Relaxed structures from a DFT study of these cases:
- the reaction Sr* + F* + NH3(g) → Sr(NH2)* + HF(g) at a top Sr atom (originally bonded to 7 F) on SrF2(111)
- the reaction Sr(NH2)* + F* → Sr vacancy + SrF(NH2)(g) at a top Sr atom (originally bonded to 7 F) on SrF2(111)
- the reaction Sr* + 2 F* → Sr vacancy + SrF2(g) at a top Sr atom (originally bonded to 7 F) on SrF2(111)
- the reaction Sr* + 2 F* + NH3(g) → Sr vacancy + SrF(NH2)(g) + HF(g) at a top Sr atom (originally bonded to 7 F) on SrF2(111)
- the etch reaction SrF2(s) + NH3(g) → SrF(NH2)(g) + HF(g) of bulk SrF2 (Fm-3m)
- a top Sr atom (originally bonded to 7 F) carrying 1 NH2 (the surface has 1 F fewer) on SrF2(111)

They can include metastable forms and reference structures, such as a clean host or a free molecule. Learned potentials proposed many of the starting structures, and made any amorphous part.

A slab (53 F, 2 H, 1 N and 27 Sr atoms), relaxed in r2SCAN+rVV10 with the first 18 atoms held:
83
Lattice="12.2258 0 0 6.1129 10.5879 0 0 0 27.5" pbc="T T F"
F 2.039 3.528 6.001
F 6.114 3.528 6.001
F 10.19 3.528 6
F 4.077 7.057 6.001
F 8.152 7.057 6.001
F 12.227 7.057 6.001
F 6.114 10.587 6.001
F 10.19 10.587 6
F 14.265 10.586 6.001
Sr 4.076 2.352 6.808
Sr 8.152 2.352 6.808
Sr 12.227 2.352 6.808
Sr 6.114 5.881 6.809
Sr 10.189 5.881 6.808
Sr 14.265 5.881 6.808
Sr 8.152 9.41 6.808
Sr 12.227 9.41 6.808
Sr 16.302 9.41 6.809
F 2.04 1.173 7.649
F 6.114 1.174 7.65
F 10.188 1.176 7.649
F 4.073 4.705 7.649
F 8.153 4.704 7.658
F 12.228 4.707 7.65
F 6.117 8.233 7.653
F 10.189 8.236 7.651
F 14.264 8.233 7.653
F 8.15 2.349 9.283
F 4.076 2.351 9.283
F 12.231 2.352 9.282
F 6.116 5.881 9.289
F 10.188 5.88 9.283
F 14.265 5.888 9.283
F 8.152 9.406 9.288
F 12.229 9.411 9.283
F 16.304 9.412 9.286
Sr 2.042 1.175 10.126
Sr 6.116 1.176 10.124
Sr 10.195 1.176 10.126
Sr 4.074 4.71 10.127
Sr 8.152 4.695 10.141
Sr 12.228 4.709 10.124
Sr 6.115 8.231 10.134
Sr 10.188 8.232 10.132
Sr 14.263 8.24 10.131
F 0 0 10.974
F 8.15 0.008 10.978
F 2.04 3.526 10.964
F 6.106 3.528 10.968
F 10.198 3.528 10.969
F 8.154 7.04 10.986
F 12.23 7.062 10.974
F 16.299 7.058 10.975
F 10.193 10.587 10.975
F 2.04 1.171 12.598
F 6.127 1.186 12.603
F 10.178 1.186 12.604
F 4.058 4.715 12.601
F 8.151 4.65 12.638
F 12.249 4.719 12.601
F 6.117 8.231 12.609
F 10.19 8.23 12.609
F 14.263 8.256 12.613
Sr 2.039 3.533 13.443
Sr 8.151 0.028 13.457
Sr 6.065 3.522 13.455
Sr 10.238 3.52 13.455
Sr 8.152 7.04 13.455
Sr 12.231 7.07 13.451
Sr 16.297 7.069 13.454
Sr 6.117 10.584 13.451
Sr 10.189 10.586 13.451
F 12.258 2.343 14.249
F 4.048 2.345 14.25
F 6.107 5.879 14.256
F 10.194 5.88 14.257
F 14.268 5.891 14.263
F 8.153 9.404 14.251
F 12.232 9.423 14.256
F 16.298 9.421 14.254
N 8.151 2.441 14.775
H 8.158 3.351 15.251
H 8.147 1.832 15.598

A slab (53 F, 2 H, 1 N and 27 Sr atoms), relaxed in r2SCAN+rVV10 with the first 18 atoms held:
83
Lattice="12.2258 0 0 6.1129 10.5879 0 0 0 27.5" pbc="T T F"
F 2.039 3.528 6.001
F 6.114 3.528 6.001
F 10.19 3.528 6
F 4.077 7.057 6.001
F 8.152 7.057 6.001
F 12.227 7.057 6.001
F 6.114 10.587 6.001
F 10.19 10.587 6
F 14.265 10.586 6.001
Sr 4.076 2.352 6.808
Sr 8.152 2.352 6.808
Sr 12.227 2.352 6.808
Sr 6.114 5.881 6.809
Sr 10.189 5.881 6.808
Sr 14.265 5.881 6.808
Sr 8.152 9.41 6.808
Sr 12.227 9.41 6.808
Sr 16.302 9.41 6.809
F 2.04 1.176 7.648
F 10.189 1.176 7.649
F 4.074 4.705 7.649
F 6.114 1.172 7.651
F 8.153 4.706 7.651
F 12.228 4.705 7.658
F 6.117 8.235 7.653
F 10.189 8.236 7.651
F 14.264 8.231 7.653
F 4.08 2.35 9.283
F 8.149 2.35 9.281
F 12.229 2.352 9.284
F 6.114 5.886 9.286
F 10.191 5.88 9.283
F 14.263 5.882 9.286
F 8.152 9.413 9.284
F 12.23 9.404 9.286
F 16.302 9.412 9.286
Sr 2.043 1.179 10.123
Sr 6.118 1.173 10.127
Sr 10.192 1.176 10.126
Sr 4.08 4.71 10.127
Sr 8.15 4.707 10.126
Sr 12.226 4.696 10.139
Sr 6.115 8.241 10.135
Sr 10.189 8.232 10.132
Sr 14.263 8.232 10.13
F 4.072 -0.001 10.974
F 12.229 0.009 10.977
F 2.05 3.529 10.966
F 6.116 3.525 10.966
F 10.18 3.528 10.969
F 12.227 7.041 10.984
F 4.079 7.058 10.975
F 8.151 7.061 10.976
F 14.266 10.587 10.976
F 2.026 1.188 12.6
F 6.113 1.169 12.599
F 10.205 1.186 12.603
F 12.229 4.648 12.638
F 4.097 4.715 12.602
F 8.131 4.719 12.602
F 10.192 8.229 12.608
F 14.263 8.231 12.609
F 6.116 8.258 12.612
Sr 6.114 3.534 13.444
Sr 12.228 0.029 13.457
Sr 2.088 3.519 13.454
Sr 10.142 3.52 13.454
Sr 12.227 7.041 13.451
Sr 4.082 7.069 13.455
Sr 8.147 7.068 13.455
Sr 10.19 10.586 13.451
Sr 14.261 10.584 13.451
F 4.107 2.345 14.25
F 8.121 2.345 14.247
F 6.112 5.889 14.261
F 10.183 5.88 14.257
F 14.274 5.88 14.259
F 8.147 9.424 14.255
F 12.226 9.401 14.253
F 16.308 9.422 14.255
N 12.227 2.439 14.774
H 12.238 3.348 15.249
H 12.211 1.83 15.597

A molecule (1 F, 2 H, 1 N and 1 Sr atoms), relaxed in r2SCAN+rVV10:
5
pbc="F F F"
Sr 1.357 -0.362 -0.332
F 2.651 1.005 0.625
N -0.921 -0.247 -0.142
H -1.442 0.439 0.396
H -1.644 -0.835 -0.547
